DFT results

| Compound | Symmetry | Case | lab value | Method | Result |
|---|---|---|---|---|---|
| 2H-SnS2 | - | +2% uniaxial deformation along [1-100], cell otherwise fixed | - | PBE+D3(BJ) | lowest optical phonon at the zone centre (negative if imaginary) 189.8 cm⁻¹ |
| Mo3Nb2VS12 (molybdenum niobium vanadium sulfide) | - | nanosheet | - | DFT (PBEsol) | work function 6.03 eV |
| modified-fluorite RuO2 | - | - | - | GFN1-xTB (tight binding) | energy relative to the rutile structure 88.56 meV/atom |
| ordered Sn0.2Si0.8C | P3m1, No. 156 | - | - | SCAN | hole mass (harmonic mean over directions) 0.586 m_e |
| Au3AgIn intermetallic | P3m1, No. 156 | - | - | LAK | theoretical band gap 0.00 eV |
| CaMg2Al2 intermetallic | Cm, No. 8 | - | - | PET-OMat-S (machine-learned potential) | lowest optical phonon at the zone centre (negative if imaginary) 95.37 cm⁻¹ |
| ordered In0.75Ga0.25P | P-43m, No. 215 | uniaxially strained by -2% along [110] | - | DFT (PBE) | density 4.521 g/cm³; mean distance to the nearest neighbour 2.465 Å; shortest distance from P to its first shell of neighbours 2.405 Å; longest distance from P to its first shell of neighbours 2.567 Å; mean transverse strain 0.511 % |
| W2MoS4Se2 | - | nanosheet | - | HSE06@PBE | theoretical smallest direct gap 2.361 eV |
| ZnSiN2 | R3m, No. 160 | (0001) biaxial strain, ε = -3% | - | optB88-vdW | volume 10.3 Å³/atom |
| zinc-blende GaN | - | (001) biaxial strain, ε = +2.4% | unstrained GaN (zincblende, F-43m): static permittivity 9.4 (300 K) | PBE+D3(BJ)-ATM | static permittivity 11.1 |
| Sr2ZrHfO6 (strontium zirconium hafnium oxide) | Amm2, No. 38 | - | - | MACE-MPA-0+D3(BJ) (machine-learned potential) | energy of formation -3.52 eV/atom |
| CdTe (cadmium telluride) | - | uniaxially strained by +1.6% along [001] | - | PW91 | energy relative to the unstrained cell 0.675 meV/atom; uniaxial stress, positive in tension 0.384 GPa |
| Si2GeO6 | C2, No. 5 | uniaxially strained by -0.75% along [100] | - | rigid-ion Morse (force field) | volume 13.7 Å³/atom |
| In2NP | P3m1, No. 156 | - | - | SCAN | density of states within about 0.2 eV of the Fermi level 0.099 states/eV per atom |
| PtCoB2 (platinum cobalt boride) | I-4m2, No. 119 | - | - | DFT (PBE) | volume 9.4 Å³/atom |
| NbSSe | - | nanosheet, +1% in-plane biaxial strain | - | DFT (PBE) | density of states within about 0.2 eV of the Fermi level 0.960 states/eV per atom; energy relative to the unstrained cell 2.522 meV/atom; mean in-plane stress, positive in tension 1.258 N/m |